Computed values

| crystal | case | method | remark | initial-state Ga 1s binding-energy shift (relative to its element's mean in the defect-free film) [eV] | initial-state Ga 1s binding-energy shift (relative to the same atom without the defect) [eV] |
|---|---|---|---|---|---|
| a-Ga2O3 | Ga atom (with a share of the trapped electrons; neighbours O at 1.87, 1.91, 1.96 and 1.99 Å; nearest metal Ga at 2.64 Å; 1.67 Å from the defect) at an O vacancy (charge 0; the missing O was bonded to 3 Ga; nearest metals Ga at 1.7 Å, Ga at 1.7 Å, Ga at 2.1 Å, Ga at 3.1 Å and Ga at 3.2 Å) | DFT-r2SCAN | not checked against measurements; a learned potential made the glass; with the core hole its sign may differ | -0.38 | 0.26 |